First-principles data

formula & space group & case & theory & remark & result \\
\hline
hexagonal Zr$_2$Co$_3$Al & P6$_3$/mmc, hexagonal & - & GGA-PBEsol & - & N(E) within ~0.4 eV of E$_F$ 0.969 states/eV per atom; G$_H$ 69.33 GPa; E$_{Hill}$ 184.0 GPa; stiffness matrix element C11 322.9 GPa; stiffness matrix element C12 88.60 GPa; stiffness matrix element C13 119.9 GPa \\
CoCu6Al & R-3m & (11-20) surface, 6.0 Å film & HSE & - & calculated band gap 0.0 eV \\
NiAs-type magnesium telluride & - & (11$\bar{2}$0) slab, 6.3 Å thick film & r²SCAN & - & electron affinity (EA) 4.2 eV \\
tetragonal Ag$_3$Cu$_2$ & P4/mmm, tetragonal & - & mBEEF & doubtful: it includes the strain energy of another functional's geometry & E$_f$ 0.1 eV per atom \\
monoclinic LiAgSb$_2$O$_4$ & Pm, monoclinic & - & HSE & - & calculated band gap 3.2 eV \\
monoclinic IrPtGe$_2$ & P2$_1$/m, monoclinic & neutral missing Pt atom, supercell of 32 atoms & GGA-PBEsol & - & N(E) within ~0.4 eV of E$_F$ 0.254 states/eV per atom \\
tetragonal Ca$_2$Rh$_4$InSb$_3$ & P$\bar{4}$m2, tetragonal & - & GGA-PBEsol & - & N(E) within ~0.4 eV of E$_F$ 0.574 states/eV per atom \\
tetragonal ordered CsNa$_{0.5}$Li$_{0.5}$Te & P$\bar{4}$m2, tetragonal & substitutional I impurity at the Te site, 1-in-8 replacement & SOGGA & - & substitutional energy 0.7 eV \\
tetragonal Mn$_3$CoFe$_6$Ni$_6$ & I4mm, tetragonal & - & HSE & - & total magnetic moment per atom 2.2 Bohr magnetons per atom \\
hexagonal Zr$_5$Ga$_4$ & P6$_3$/mcm, hexagonal & substitutional Ge impurity at the Ga site (8-fold site), 1-in-16 replacement & SevenNet-0 (machine-learned potential) & - & substitutional energy -0.7 eV \\
Ti2Ni & - & (101) film, about 14 Å thick ({310} on the underlying cubic axes), with Zr for the outermost Ti & GGA-PBEsol & - & avg. NN distance r$_{NN}$ 2.565 Å; out-of-plane distance between the outermost atoms 13.42 Å; nearest-neighbour distance from a substitution site to the rest of the slab 2.678 Å \\
trigonal SrZnBiH & P3m1, trigonal & (11$\bar{2}$0) slab, 13.5 Å thick film & BEEF-vdW & doubtful: it includes the strain energy of another functional's geometry & surface energy σ 0.4 J/m² \\
orthorhombic ordered Ta$_{2.5}$Nb$_{0.5}$Cd$_2$ & Cmmm, orthorhombic & - & r²SCAN & - & N(E) within ~0.4 eV of E$_F$ 0.507 states/eV per atom; enthalpy of mixing ΔH$_{mix}$ from the I4/mmm end members Ta$_3$Cd$_2$ and Nb$_3$Cd$_2$ 1.267 meV per atom \\
BeP2 & P41212 & (001) surface, 17.0 Å film & HSEsol & - & ionisation energy 5.9 eV \\
orthorhombic VCr$_5$ & Cmmm, orthorhombic & (100) slab, 12.0 Å thick film & TM & - & calculated band gap 0.0 eV \\
orthorhombic LaHfCo$_{10}$ & Pmmm, orthorhombic & neutral missing Co atom (site 2 of 5), supercell of 24 atoms & SOGGA & - & N(E) within ~0.4 eV of E$_F$ 1.409 states/eV per atom; spin polarization near E$_F$ -66.22 %; net spin magnetization integrated over the cell 25.25 μB; maximum local spin moment 1.482 μB \\
2H-niobium disulfide & - & substitutional Ir impurity at the Nb site, 1-in-8 replacement & rVV10 & doubtful: the cells may differ in a second way, such as a distortion that only some of them made, so their differences needn't come from the stated change & N(E) within ~0.4 eV of E$_F$ 0.422 states/eV per atom \\
orthorhombic ordered Mg$_{0.5}$Zn$_{0.5}$GaAlO$_4$ & Imm2, orthorhombic & - & LAK & doubtful: it includes the strain energy of another functional's geometry & enthalpy of mixing ΔH$_{mix}$ from the Imma end members ZnGaAlO$_4$ and MgGaAlO$_4$ -1.123 meV per atom \\
tetragonal ordered PbSe$_{0.4}$Te$_{0.6}$ & I4/mmm, tetragonal & (100) slab, 8.9 Å thick film & r2SCAN+rVV10 & - & electron affinity (EA) 3.8 eV \\
orthorhombic Ca$_2$CdAsSb & Cmc2$_1$, orthorhombic & (100) slab, 8.8 Å thick film & r²SCAN & - & surface energy σ 0.8 J/m² \\
monoclinic NaAuSe$_2$ & P2$_1$/c, monoclinic & (100) slab, 13.6 Å thick film & MACE-MPA-0 (machine-learned potential) & - & surface energy σ 0.3 J/m² \\
orthorhombic ordered CuFeCoSn$_{1.5}$Ge$_{0.5}$ & Pmm2, orthorhombic & - & PET-OMat-S (machine-learned potential) & - & incompressibility 104 GPa \\
monoclinic Cu$_2$HgGeSTe$_3$ & Cm, monoclinic & (010) slab, 12.7 Å thick film & SCAN+rVV10 & - & ionisation energy 5.2 eV \\
cubic MnFe$_{11}$Ir$_4$ & Pm$\bar{3}$m, cubic & - & OFR2 & - & total magnetic moment per atom 2.3 Bohr magnetons per atom \\
trigonal Ba$_3$Sn$_2$BiO$_9$ & P$\bar{3}$m1, trigonal & neutral antisite Bi on the Sn sublattice, pure-element reservoirs, 30-atom supercell & GGA-PBEsol & - & formation enthalpy 2.3 eV \\
Mg2C3 & Pnnm & (100) surface, 10.5 Å film & HSE12s & - & electron affinity (EA) 3.1 eV \\
orthorhombic Mg$_4$YAg & Pmma, orthorhombic & - & HSE & - & N(E) within ~0.4 eV of E$_F$ 0.406 states/eV per atom \\
monoclinic scandium aluminate (ScAlO$_3$) & P2$_1$/m, monoclinic & - & HSE12s & - & calculated lowest direct bandgap 7.382 eV \\
D03 Fe$_3$Ga & Fm$\bar{3}$m, cubic & substitutional Be impurity at the Fe site (next to 4 Fe and 4 Ga), 1-in-24 replacement & PBEsol+DMFT & - & highest long-lived on-site d-electron moment in the paramagnetic (PM) phase 2.249 μB; largest instantaneous d-electron local moment 2.556 μB \\
tetragonal Si$_3$Ge$_2$Sn & I$\bar{4}$m2, tetragonal & (100) slab, 6.0 Å thick hydrogen-passivated film & HISS & - & ionisation energy 5.0 eV \\
orthorhombic Au$_{12}$CuIn$_3$ & Amm2, orthorhombic & neutral N interstitial, supercell of 32 atoms & r²SCAN & - & N(E) within ~0.4 eV of E$_F$ 0.292 states/eV per atom \\
tolbachite (copper(II) chloride) & C2/m, monoclinic & 2D sheet, 3L & DFT-LDA & - & total magnetic moment per atom 0.3 Bohr magnetons per atom \\